Within HSE06+D3, LiH3SO in C2/m is found to have a reciprocal of the direction-averaged inverse hole effective mass of 1.581 m0.
Pb5S2SeTe2 in Imm2 was studied in DFT-r2SCAN, where its reciprocal of the direction-averaged inverse hole effective mass equals 0.136 m0.
AgZn2AlS4 in I-42m was studied in DFT-PBEsol, where its reciprocal of the direction-averaged inverse hole effective mass equals 0.529 m0, its modulus of rigidity (Hill average) equals 27.88 GPa, its isotropic Young's modulus in the Voigt–Reuss–Hill (VRH) scheme equals 74.65 GPa, its elastic stiffness c11 equals 100.3 GPa, its elastic stiffness c12 equals 65.13 GPa and its elastic stiffness c13 equals 66.05 GPa.
A 2D sheet of CoCl3 in R-3 (2 layers) was studied in r2SCAN+rVV10, where its reciprocal of the direction-averaged inverse hole effective mass equals 3.279 m0.
Within TM, HfZr3O8 in P422 is found to have a reciprocal of the direction-averaged inverse hole effective mass of 1.320 m0.
CuCdHgAlS4 in I-4 was studied in DFT (LDA), where its reciprocal of the direction-averaged inverse hole effective mass equals 0.309 m0.
A 2D sheet of ZnPS3 in P-1 (1 layer) was studied in DFT (LDA) (remark: doubtful), where its reciprocal of the direction-averaged inverse hole effective mass equals 0.843 m0.
Within optB88-vdW, InGa2TeSSe in Cm is found to have a reciprocal of the direction-averaged inverse hole effective mass of 0.696 m0.
Ag2SiSe3 in P2_1/c was studied in DFT-PBEsol, where its reciprocal of the direction-averaged inverse hole effective mass equals 0.915 m0, its modulus of rigidity (Hill average) equals 14.37 GPa, its isotropic Young's modulus in the Voigt–Reuss–Hill (VRH) scheme equals 38.25 GPa, its ν_H equals 0.331 and its polycrystalline P-wave velocity equals 3.151 km/s.
Within DFT-PBEsol, Ni6ZnCdO14 in R3 (remark: doubtful) is found to have a reciprocal of the direction-averaged inverse hole effective mass of 6.679 m0.
Within DFT-HSE06, In3AlGa2As3Sb3 in P31m is found to have a reciprocal of the direction-averaged inverse hole effective mass of 0.115 m0 and an enthalpy of mixing ΔH_mix from the P3m1 end members InGaAsSb and InAlAsSb of 0.720 meV per atom.
Within TASK, Sn3SiO8 in Immm is found to have a reciprocal of the direction-averaged inverse hole effective mass of 1.470 m0.